Within PET-OMat-S (machine-learned potential), Ag5Al3 in No. 156 is found to have an elastic constant C44 of 20.10 GPa, a polycrystalline Poisson's ratio ν (Hill average) of 0.379, a polycrystalline longitudinal elastic wave velocity v_l of 3.886 km s⁻¹, a S-wave velocity of the polycrystalline material of 1.713 km s⁻¹ and an elastic Debye temperature θ_D of 222.8 K.
Within PET-MAD-S 1.6 (machine-learned potential), ordered Sn0.2Ge0.8Se0.4Te0.6 in No. 160 (remark: doubtful: it relaxed to a cell whose proportions differ from the given one's by over 8%) is found to have an elastic constant C44 of 30.67 GPa, a polycrystalline Poisson's ratio ν (Hill average) of 0.202, a polycrystalline longitudinal elastic wave velocity v_l of 3.160 km s⁻¹, a S-wave velocity of the polycrystalline material of 1.930 km s⁻¹ and an elastic Debye temperature θ_D of 211.0 K.
Na3ScCl6 in No. 148 (with the lattice vectors of Na3LuCl6) was studied in PET-OMAD-S+D3(BJ) (machine-learned potential), where its elastic constant C44 equals 13.15 GPa, its polycrystalline Poisson's ratio ν (Hill average) equals 0.288, its polycrystalline longitudinal elastic wave velocity v_l equals 3.991 km s⁻¹, its S-wave velocity of the polycrystalline material equals 2.178 km s⁻¹ and its elastic Debye temperature θ_D equals 249.4 K.
TaRh3 in No. 194 (with the lattice vectors of TaCo3) was studied in SevenNet-0 (machine-learned potential), where its elastic constant C44 equals 57.02 GPa, its polycrystalline Poisson's ratio ν (Hill average) equals 0.469, its polycrystalline longitudinal elastic wave velocity v_l equals 8.987 km s⁻¹, its S-wave velocity of the polycrystalline material equals 2.160 km s⁻¹ and its elastic Debye temperature θ_D equals 321.0 K.
Within PET-MAD-S 1.6 (machine-learned potential), Ba2Lu2O5 in No. 123 (at 20 GPa) is found to have an elastic constant C44 of 45.54 GPa, a polycrystalline Poisson's ratio ν (Hill average) of 0.346, a polycrystalline longitudinal elastic wave velocity v_l of 5.378 km s⁻¹, a S-wave velocity of the polycrystalline material of 2.609 km s⁻¹ and an elastic Debye temperature θ_D of 357.3 K.
NiCr2SnO6 in No. 146 was studied in rigid-ion Morse (force field), where its elastic constant C44 equals 103.5 GPa, its polycrystalline Poisson's ratio ν (Hill average) equals 0.290, its polycrystalline longitudinal elastic wave velocity v_l equals 7.527 km s⁻¹, its S-wave velocity of the polycrystalline material equals 4.093 km s⁻¹ and its elastic Debye temperature θ_D equals 621.2 K.
Within SevenNet-0 (machine-learned potential), La2Y3LuO9 in No. 156 is found to have an elastic constant C44 of 59.15 GPa, a polycrystalline Poisson's ratio ν (Hill average) of 0.405, a polycrystalline longitudinal elastic wave velocity v_l of 5.006 km s⁻¹, a S-wave velocity of the polycrystalline material of 2.000 km s⁻¹ and an elastic Debye temperature θ_D of 276.1 K.
Within PBEsol, Sr2AgZn2Sb3 in No. 194 (at 0.5 GPa) is found to have an elastic constant C44 of 10.86 GPa, a polycrystalline Poisson's ratio ν (Hill average) of 0.334, a polycrystalline longitudinal elastic wave velocity v_l of 3.531 km s⁻¹, a S-wave velocity of the polycrystalline material of 1.762 km s⁻¹ and an elastic Debye temperature θ_D of 196.7 K.
Within EAM (force field), Co2Cu2Ni3 in R3m is found to have an elastic constant C44 of 59.96 GPa, a polycrystalline Poisson's ratio ν (Hill average) of 0.302, a polycrystalline longitudinal elastic wave velocity v_l of 5.292 km s⁻¹, a S-wave velocity of the polycrystalline material of 2.817 km s⁻¹ and an elastic Debye temperature θ_D of 418.5 K.
Within PBEsol, SrNb2S6 in P-31m is found to have an elastic constant C44 of 11.05 GPa and a median of the energy distribution of optical transitions of 2.349 eV.
Within MACE-MPA-0 (machine-learned potential), RuNi6Cu in No. 123 is found to have an elastic constant C44 of 125.1 GPa, a polycrystalline Poisson's ratio ν (Hill average) of 0.298, a polycrystalline longitudinal elastic wave velocity v_l of 5.834 km s⁻¹, a S-wave velocity of the polycrystalline material of 3.130 km s⁻¹ and an elastic Debye temperature θ_D of 461.2 K.
Ba5AgZn4 in No. 123 was studied in PET-MAD-S 1.6 (machine-learned potential), where its elastic constant C44 equals 14.26 GPa, its polycrystalline Poisson's ratio ν (Hill average) equals 0.274, its polycrystalline longitudinal elastic wave velocity v_l equals 2.932 km s⁻¹, its S-wave velocity of the polycrystalline material equals 1.635 km s⁻¹ and its elastic Debye temperature θ_D equals 167.8 K.
Ti3Mo2Al in P4/mmm was studied in EAM (force field) (remark: doubtful: it relaxed to a cell whose proportions differ from the given one's by over 8%), where its elastic constant C44 equals 77.46 GPa, its polycrystalline Poisson's ratio ν (Hill average) equals 0.318, its polycrystalline longitudinal elastic wave velocity v_l equals 5.811 km s⁻¹, its S-wave velocity of the polycrystalline material equals 3.001 km s⁻¹ and its elastic Debye temperature θ_D equals 390.0 K.
Nb4O5 in No. 87 was studied in MACE-MPA-0 (machine-learned potential), where its elastic constant C44 equals 32.43 GPa, its polycrystalline Poisson's ratio ν (Hill average) equals 0.424, its polycrystalline longitudinal elastic wave velocity v_l equals 5.660 km s⁻¹, its S-wave velocity of the polycrystalline material equals 2.053 km s⁻¹ and its elastic Debye temperature θ_D equals 309.2 K.
Ta2Ga in No. 139 (with the lattice vectors of Ta2Cd) was studied in PBEsol, where its elastic constant C44 equals 79.18 GPa.
Zn3Cd3SSe5 in No. 156 was studied in PET-OMat-S (machine-learned potential), where its elastic constant C44 equals 16.85 GPa, its polycrystalline Poisson's ratio ν (Hill average) equals 0.329, its polycrystalline longitudinal elastic wave velocity v_l equals 3.829 km s⁻¹, its S-wave velocity of the polycrystalline material equals 1.933 km s⁻¹ and its elastic Debye temperature θ_D equals 217.5 K.